{"formula": "RuRh", "sg": "Pmmn, No. 59", "xc": "DFT-PBEsol", "mean atomic volume [Å3/atom]": 13}
{"formula": "CsLi2F3", "sg": "Immm", "case": "on the lattice of RbLi2F3", "xc": "DFT-HSE06", "calculated band gap E_g [eV]": 9.1}
{"formula": "ordered Cs2S0.5Te0.5", "sg": "R-3m, No. 166", "xc": "DFT-PBEsol", "remark": "without LO-TO splitting", "highest optical phonon frequency at Γ [cm-1]": 151}
{"formula": "AgAsO2", "sg": "P21/m", "xc": "DFT-HSE06", "mean atomic volume [Å3/atom]": 15}
{"formula": "TiSe", "sg": "P63/mmc, No. 194", "xc": "OFR2", "near-Fermi-level density of states (DOS, window half-width ≈ 0.2 eV) [states/eV per atom]": 0.612, "Fermi velocity averaged over the Fermi surface [10⁵ m/s]": 2.545}
{"formula": "NaTl2AlF6", "sg": "Fm-3m, No. 225", "xc": "DFT-HSE06", "formation energy per atom [eV/atom]": -2.8}
{"formula": "GeSi7", "sg": "R3m", "xc": "vdW-DF2", "calculated lowest direct bandgap [eV]": 1.481}
{"formula": "CaMgSeS", "sg": "Amm2", "case": "-2.4% uniaxial strain along [010]", "xc": "DFT-PBEsol", "mean atomic volume [Å3/atom]": 23}
{"formula": "Bi3AsO4F4", "sg": "P1, No. 1", "xc": "DFT (LDA)", "remark": "doubtful: it includes the strain energy of another functional's geometry", "formation energy per atom [eV/atom]": -1.9}
{"formula": "CdZn2SSe2", "sg": "Cm, No. 8", "xc": "rev-vdW-DF2", "formation energy per atom [eV/atom]": -0.7}
{"formula": "BeZnGe2As4", "sg": "I-4", "case": "+0.5% uniaxial strain along [110]", "xc": "DFT-r2SCAN", "mean atomic volume [Å3/atom]": 21}
{"formula": "In2NAs", "sg": "P3m1", "xc": "DFT-PBEsol", "remark": "doubtful: two programs disagree under PBEsol", "ρ_0λ along c [10⁻¹⁶ Ω m²]": 78.50}
{"formula": "BaAl2B2O7", "sg": "R32, No. 155", "xc": "PET-OMAD-S (machine-learned potential)", "mean atomic volume [Å3/atom]": 14}
{"formula": "GaSb3Se3Te3", "sg": "Pm, No. 6", "xc": "rVV10", "remark": "without LO-TO splitting", "highest optical phonon frequency at Γ [cm-1]": 186}
{"formula": "ordered Mg0.4Cd0.2Hg0.2Zn0.2S", "sg": "Cm, No. 8", "xc": "PBE0+SOC", "mixing enthalpy with respect to Cm Mg2Hg2ZnS5 and Cm Mg2Cd2ZnS5 [meV per atom]": 0.204}
{"formula": "Ti6Al3CN2", "sg": "C2/m, No. 12", "xc": "DFT-PBEsol", "near-Fermi-level density of states (DOS, window half-width ≈ 0.4 eV) [states/eV per atom]": 0.481, "isotropic shear modulus μ (Hill approximation) [GPa]": 100.8, "E_VRH [GPa]": 247.8, "polycrystalline Poisson's ratio ν (Hill average)": 0.229, "polycrystalline longitudinal sound velocity [km/s]": 8.182, "polycrystalline transverse sound velocity [km/s]": 4.851}
{"formula": "La2Pt", "sg": "I4/mcm, No. 140", "case": "on the lattice of La2Ni", "xc": "WC", "near-Fermi-level density of states (DOS, window half-width ≈ 0.2 eV) [states/eV per atom]": 1.118}
{"formula": "In2VAsO8", "sg": "Amm2, No. 38", "xc": "DFT-PBEsol", "isotropic shear modulus μ (Hill approximation) [GPa]": 40.66, "E_VRH [GPa]": 103.9, "highest zone-center phonon frequency of the computed cell [cm-1]": 922.4, "mixing enthalpy with respect to Cmcm InVO4 and Cmcm InAsO4 [meV per atom]": 1.954, "polycrystalline Poisson's ratio ν (Hill average)": 0.277, "polycrystalline longitudinal sound velocity [km/s]": 5.146}
{"formula": "Ca2CdIBr5", "sg": "Cm, No. 8", "xc": "r2SCAN+D3(BJ)", "remark": "without LO-TO splitting", "highest optical phonon frequency at Γ [cm-1]": 237}
{"formula": "ordered Mg0.25Cd0.5Zn0.25Te", "sg": "P-42m, No. 111", "xc": "DFT-r2SCAN", "calculated band gap E_g [eV]": 1.7}
{"formula": "ordered SrSe0.8Te0.2", "sg": "I4/m, No. 87", "xc": "DFT-r2SCAN", "mean atomic volume [Å3/atom]": 32}
{"formula": "Rb2NaKH4", "sg": "Cmmm", "xc": "DFT (LDA)", "mean atomic volume [Å3/atom]": 21}
{"formula": "Ta2Ti3Mn", "sg": "R-3m, No. 166", "xc": "SevenNet-l3i5 (machine-learned potential)", "mean atomic volume [Å3/atom]": 16}
{"formula": "CuNi3In4", "sg": "Im-3m, No. 229", "xc": "MACE-MPA-0 (machine-learned potential)", "polycrystalline longitudinal sound velocity [km/s]": 3.970, "polycrystalline transverse sound velocity [km/s]": 1.724, "Debye temperature (elastic) [K]": 230.3}
{"formula": "Al2CO", "sg": "R-3m, No. 166", "xc": "MS0", "conduction-band effective mass [m_0]": 0.30}
{"formula": "GaAl2As2Sb", "sg": "I-4m2, No. 119", "xc": "PET-MAD-S 1.6 (machine-learned potential)", "isotropic shear modulus μ (Hill approximation) [GPa]": 34.89, "E_VRH [GPa]": 87.94, "C11 [GPa]": 113.2, "C12 [GPa]": 24.20, "C13 [GPa]": 45.32, "C33 [GPa]": 93.91}
{"formula": "SbNO", "sg": "Cc", "case": "+0.5% biaxial strain in the (001) plane", "xc": "BEEF-vdW", "mean atomic volume [Å3/atom]": 21}
{"formula": "CsPbBr3", "sg": "Cmcm", "xc": "DFT-r2SCAN", "formation energy per atom [eV/atom]": -1.6}
{"formula": "InTiF5", "sg": "Imm2, No. 44", "xc": "DFT-PBEsol", "polycrystalline transverse sound velocity [km/s]": 1.387, "Debye temperature (elastic) [K]": 175.3}
{"formula": "Ti4ZrN4", "sg": "I4/m, No. 87", "case": "-4.5% biaxial strain in the (001) plane, other dimensions held", "xc": "GFN1-xTB (tight binding)", "wavenumber of the lowest-lying optical phonon at the Brillouin zone centre (negative if imaginary) [cm-1]": 237.9}
{"formula": "Ti2Ta2Ru", "sg": "I4/mmm, No. 139", "xc": "DFT-HSE06", "wavenumber of the lowest-lying optical phonon at the Brillouin zone centre (negative if imaginary) [cm-1]": 98.34}
{"formula": "Ir2NiAu2", "sg": "R-3m, No. 166", "xc": "DFT-PBEsol", "near-Fermi-level density of states (DOS, window half-width ≈ 0.2 eV) [states/eV per atom]": 1.025, "isotropic shear modulus μ (Hill approximation) [GPa]": 94.82, "E_VRH [GPa]": 252.3, "C11 [GPa]": 418.0, "C12 [GPa]": 188.9, "C13 [GPa]": 164.4}